DFT results

dissociation of adsorbed HCOOH into adsorbed CHOH and O on Br-precovered Mo(321) (6.3 Br atoms per nm²), 1.11 nm² surface supercell by harmonic transition-state theory on RPBE//rev-vdW-DF2 (remark: any barrier to entering the layer is left out) => log10 of the unblocked reaction probability per gas-surface encounter at 300 °C (no blocking by the layer) -11.6